DFT results

According to PBEsol, breithauptite (NiSb) in No. 194 (P = 5 GPa) (remark: doubtful) has a mean Fermi velocity of 6.397 10⁵ m/s.

At the LDA level, B2 PdCu in No. 221 shows a mean Fermi velocity of 3.578 10⁵ m/s, a Drude plasma energy (mean over directions) of 5.978 eV and a resistivity times mean free path, ρλ (mean over directions) of 8.644 10⁻¹⁶ Ω m².

According to r2SCAN, Ru₃Mo in No. 123 (at the lattice parameters of W₃Mo) (remark: doubtful) has a mean Fermi velocity of 4.634 10⁵ m/s.

At the PBEsol level, alpha-Ti (under biaxial strain of -2.4% in the (0001) plane, other dimensions fixed) (remark: doubtful) shows a mean Fermi velocity of 2.629 10⁵ m/s and an energy relative to the unstrained cell of 17.32 meV/atom.

According to r2SCAN, Ni₃Si in No. 221 has a mean Fermi velocity of 1.714 10⁵ m/s, a Drude plasma energy (mean over directions) of 1.977 eV and a resistivity times mean free path, ρλ (mean over directions) of 22.62 10⁻¹⁶ Ω m².

At the WC level, V₂C in No. 164 (remark: doubtful) shows a mean Fermi velocity of 2.011 10⁵ m/s.

According to r2SCAN, AgCuIn₂ in No. 156 (remark: doubtful) has a mean Fermi velocity of 9.822 10⁵ m/s.

According to PBE+SOC, fcc Ag (applied [001]–[110] shear of +1.5%) has a mean Fermi velocity of 14.19 10⁵ m/s and a shear stress of 0.382 GPa.

At the r2SCAN level, B11 TiAg in P4/nmm (+3% biaxial strain in the (001) plane, other dimensions held) (remark: doubtful) shows a mean Fermi velocity of 3.032 10⁵ m/s and an energy relative to the unstrained cell of 22.74 meV/atom.

At the PBEsol level, B2 CoAl (+2% [001] uniaxial strain, lateral dimensions fixed) (remark: doubtful) shows a mean Fermi velocity of 2.869 10⁵ m/s.

At the PBEsol level, NiCu₂Ag in No. 123 (at the lattice parameters of NiCu₂Zn) (remark: doubtful) shows a mean Fermi velocity of 5.389 10⁵ m/s.

At the PBEsol level, hexagonal close-packed Re (P = 7.5 GPa) (remark: doubtful) shows a mean Fermi velocity of 5.294 10⁵ m/s.

According to BLYP, CaSn in Cmcm (remark: doubtful) has a mean Fermi velocity of 3.810 10⁵ m/s.

At the LDA level, α-NiS in P63/mmc (-0.8% uniaxial strain along [1-100]) (remark: doubtful) shows a mean Fermi velocity of 3.517 10⁵ m/s.

At the PBE level, ZnPt in Pm-3m (remark: doubtful) shows a mean Fermi velocity of 6.172 10⁵ m/s.

According to WC, NaSn in No. 123 has a mean Fermi velocity of 9.871 10⁵ m/s.